Simulation summary

crystal  space group  method  result
RuWO4  P-421m  r2SCAN  formation energy -1.8 eV/atom
Fe7Co3Al10  P2/m  r2SCAN  maximum on-site magnetic moment 2.01 μ_B; saturation magnetic polarisation J_s 0.00 T; absolute spin polarisation at the Fermi level 0.00 %
CuMgFeO3  Cm  r²SCAN+U  formation energy -1.8 eV/atom
Cr2InAs3  Pmn21  r²SCAN+rVV10  average volume per atom 20 Å³ per atom